Computed values

## YTa$_{2}$Ga$_{4}$ (space group #139)
r2SCAN results
absorptive part of the interband relative permittivity at 0.5 eV: 30
absorptive part of the interband relative permittivity at 0.75 eV: 32
absorptive part of the interband relative permittivity at 1 eV: 33
absorptive part of the interband relative permittivity at 1.25 eV: 25
absorptive part of the interband relative permittivity at 1.5 eV: 19
absorptive part of the interband relative permittivity at 2 eV: 18

## Rh$_{2}$Au$_{2}$Zn$_{3}$ (space group #166)
r2SCAN results
absorptive part of the interband relative permittivity at 3 eV: 11
absorptive part of the interband relative permittivity at 5 eV: 5.7

## Y$_{8}$As$_{3}$PTe$_{3}$ (space group #166)
r2SCAN+rVV10 results
absorptive part of the interband relative permittivity at 3 eV: 7.9
absorptive part of the interband relative permittivity at 5 eV: 8.7

## Hf$_{2}$ZrNbO (space group #123)
r2SCAN results
atomic volume: 18 Å3/atom

## TiNbRh2 (space group P4/mmm)
r2SCAN results
unscreened free-carrier plasma energy ħω_p: 4.60 eV
minimum Drude plasma frequency over polarization directions: 3.20 eV
lowest volume plasmon energy E$_{p}$: 9.76 eV
LSPR quality factor −ε′/ε″ (λ = 633 nm): 0.06
fraction of incident sunlight absorbed by an opaque specimen: 38 %
visible transmittance T$_{vis}$ at a film thickness of 10 nm: 17 %

## C$_{8}$H$_{15}$NO$_{2}$ (space group #2)
r2SCAN+rVV10 shifted to the HSE06 gap results
real part of the refractive index at 589 nm with the electric field 54° off the b axis: 1.59
refractive index at 50° from [001] at a wavelength of 589 nm: 1.64
refractive index at 48° from [001] at a wavelength of 589 nm: 1.67

## TiAu$_{4}$Zn$_{5}$ (space group #123)
r2SCAN results
absorptive part of the interband relative permittivity at 3 eV: 11
absorptive part of the interband relative permittivity at 5 eV: 5.5

## CaZrS3 (space group Pnma)
r2SCAN results
elastic tensor component C$_{11}$: 102 GPa
elastic tensor component C$_{12}$: 51.0 GPa
elastic tensor component C$_{13}$: 60.1 GPa
elastic tensor component C$_{22}$: 139 GPa
elastic tensor component C$_{23}$: 52.4 GPa
elastic tensor component C$_{33}$: 94.5 GPa

## ScMg2Hf (space group P4mm)
r2SCAN results
reflectivity (450 nm): 64 %
reflectivity (550 nm): 60 %
reflectivity (633 nm): 60 %
reflectivity (650 nm): 60 %

## Ti$_{2}$RuPdSb$_{2}$ (space group #122)
r2SCAN results
magnitude of the Ru quadrupole coupling constant: 8.11 MHz
maximum ruthenium nuclear quadrupole resonance (NQR) frequency: 2.43 MHz
principal component of the electric field gradient at the antimony site: -5.30 ×10²¹ V/m²
asymmetry parameter η of the Sb EFG tensor: 0.85
magnitude of the Sb quadrupole coupling constant: 69.6 MHz
maximum antimony nuclear quadrupole resonance (NQR) frequency: 18.9 MHz

## Sr$_{2}$Pd$_{3}$Ge$_{5}$ (space group #72)
r2SCAN results
volume-normalised absorption cross-section of a small spherical particle in water over 400–700 nm: 24 μm²/μm³
volume-normalised absorption cross-section of a small spherical particle in water over 700–1350 nm: 5.4 μm²/μm³

## LiNpVO6 (space group P-1), 237Np Mössbauer spectrum
r2SCAN results
site-averaged isomer shift δ$_{IS}$ (rel. to NpAl$_{2}$): -52 mm/s